F6 Hg1 Mg2 [P-31m, no. 162] by r2SCAN -> average Bader volume of Mg 4.4 Å3, average Bader volume of Hg 18.2 Å3, average Bader volume of F 14.5 Å3
Hf5TiC6 [C2/m] by r2SCAN -> average Bader volume of Hf 11.0 Å3, average Bader volume of Ti 8.4 Å3, average Bader volume of C 13.7 Å3
RbTlGeSe2S [C2/m] by r2SCAN+rVV10 -> average Bader volume of Rb 28.6 Å3, average Bader volume of Tl 31.9 Å3, average Bader volume of Ge 14.4 Å3, average Bader volume of Se 37.7 Å3, average Bader volume of S 31.2 Å3
Ga4 Sr3 [Cmcm, no. 63] by r2SCAN -> average Bader volume of Sr 21.9 Å3, average Bader volume of Ga 31.6 Å3
B1 Ir1 Ni2 Y1 [P4/mmm, no. 123] by r2SCAN -> average Bader volume of Y 13.2 Å3, average Bader volume of Ni 13.3 Å3, average Bader volume of Ir 20.5 Å3, average Bader volume of B 7.5 Å3
Mo1 P2 V1 [Imm2, no. 44] by r2SCAN -> average Bader volume of V 9.5 Å3, average Bader volume of Mo 13.8 Å3, average Bader volume of P 16.0 Å3
BaHfF6 [Fm-3m] by r2SCAN -> average Bader volume of Ba 26.7 Å3, average Bader volume of Hf 9.8 Å3, average Bader volume of F 18.0 Å3
O12 U1 Y6 [R-3, no. 148] by r2SCAN -> average Bader volume of Y 12.6 Å3, average Bader volume of U 14.4 Å3, average Bader volume of O 14.8 Å3